DFT results

initially bare Ag(100), after adsorbing 3.0 O per nm², 1.33 nm² cell | r2SCAN+rVV10 (remark: this method missed its lab check on level shifts) | work function Φ 4.94 eV | work function change upon surface modification 0.67 eV
a rearranged form of bare C54-TiSi2(001), after adsorbing 5.1 I per nm², 1.57 nm² cell | RPBE//r2SCAN+rVV10 (remark: a rebuilt layer, which a real surface needn't reach) | work function Φ 5.12 eV | work function change upon surface modification 0.82 eV
tungsten silicide in I4/mmm, suspended 2.04 nm diameter [100]-oriented nanowire, 78 atoms per repeat, as W26Si52 | RPBE on rescaled r2SCAN geometries (remark: this method missed its lab check on elements' work functions) | work function 4.44 eV
initially bare Rh(100), after adsorbing 0.9 H per nm², 1.15 nm² cell | rev-vdW-DF2//r2SCAN+rVV10 (remark: r2SCAN+rVV10 missed its lab check on level shifts) | work function Φ 5.41 eV | work function change upon surface modification 0.03 eV
adsorbed layer of CH2CHCH2 on Al-terminated Ni2Al3(10-11), 1.21 nm² cell | rev-vdW-DF2 | φ (coverage 6.6 nm⁻²) 4.54 eV | average net Bader charge on each adsorbate at 6.6 nm^-2 -1.04 e | φ (coverage 7.4 nm⁻²) 4.63 eV | average net Bader charge on each adsorbate at 7.4 nm^-2 -0.84 e
niobium monoarsenide in I41md, freestanding (112) thin film (t = 0.68 nm), 6 atomic layers, unlike faces with the top one Nb-terminated, with 3.2 H atoms/nm² adsorbed in an ordered layer on the top face | r²SCAN (remark: this method missed its lab check on elements' work functions; magnetic here, unlike the bulk, perhaps spuriously; counted from a Fermi level inside its gap) | electron work function W, mean of the top and bottom sides 4.30 eV
CoSi2 in Fm-3m, free-standing 1.13 nm thick (110) film, 6 atomic layers, with 5 Cl atoms/nm² adsorbed in an ordered layer on the top face | RPBE on rescaled r2SCAN geometries (remark: this method missed its lab check on elements' work functions) | electron work function W, mean of the top and bottom sides 4.80 eV
osmium monosilicide in Pm-3m, freestanding (110) thin film (t = 0.62 nm), 3 atomic layers | PBEsol on rescaled r2SCAN geometries (remark: this method missed its lab check on elements' work functions) | work function 5.11 eV
hafnium(III) nitride in Fm-3m, freestanding (100) thin film (t = 1.35 nm), 6 atomic layers | PBEsol on rescaled r2SCAN geometries (remark: this method missed its lab check on elements' work functions) | work function 2.32 eV
Cl/O/W(110) (10.6 Cl nm⁻² adsorbed after ½ ML O in threefold hollows with 2×1 order), 1.13 nm² cell | RPBE//r2SCAN+rVV10 (remark: a rebuilt layer, which a real surface needn't reach; r2SCAN+rVV10 missed its lab check on level shifts) | work function Φ 5.94 eV | work function change upon surface modification 1.09 eV
OsAl in Pm-3m, free-standing 4.03 nm thick (110) film, 19 atomic layers | r²SCAN (remark: this method missed its lab check on elements' work functions) | work function 4.88 eV
Co(0001) slab, initially bare, with H surface coverage of 28.5 atoms per square nanometre, 0.63 nm² cell | RPBE//r2SCAN+rVV10 (remark: a lower structure may exist; its electronic state is in doubt; r2SCAN+rVV10 missed its lab check on level shifts) | work function Φ 4.74 eV | work function change upon surface modification -0.09 eV
Ir(100) slab, initially bare, with I surface coverage of 13.6 atoms per square nanometre, 1.18 nm² cell | RPBE//r2SCAN+rVV10 (remark: a rebuilt layer, which a real surface needn't reach; r2SCAN+rVV10 missed its lab check on level shifts) | work function Φ 5.47 eV | work function change upon surface modification 0.07 eV
tantalum(III) nitride in Fm-3m, freestanding (100) thin film (t = 0.88 nm), 4 atomic layers | r²SCAN (remark: this method missed its lab check on elements' work functions) | work function 2.94 eV
copper dialuminide in I4/mcm, freestanding (100) thin film (t = 0.8 nm), 8 atomic layers, both faces Al-terminated and cut 1.09 Å above the next Al layer, with 3.5 H atoms/nm² adsorbed in an ordered layer on the top face | RPBE on rescaled r2SCAN geometries (remark: this method missed its lab check on elements' work functions) | electron work function W, mean of the top and bottom sides 4.49 eV
PdSi in Pnma, free-standing 0.47 nm diameter [010] nanowire, 4 atoms per repeat, as Pd2Si2 | RPBE on rescaled r2SCAN geometries (remark: this method missed its lab check on elements' work functions; counted from a Fermi level inside its gap) | work function 4.46 eV